Simulation summary

formula  symmetry  system  method  remark  electron affinity [eV]
(100)-oriented orthorhombic SrTm2O4 surface  Pnma, No. 62  terminated by a half layer of Sr over O, from the bulk band edges  r²SCAN  4f levels left out  -0.74
(010)-oriented clinopyroxene CaMgGe2O6 surface  -  terminated by 2 O over Ca, from the bulk band edges  HSE06  -  3.32
(10-11)-oriented trigonal Cu2InGaO4 surface  P-3m1, No. 164  terminated by a half layer of In over O, from the bulk band edges  r²SCAN  -  4.21
(001)-oriented monoclinic Cs2CrH4F10 surface  P21/c, No. 14  terminated by a half layer of F over H, a half layer of F and Cs, from the bulk band edges  r²SCAN+U  -  6.85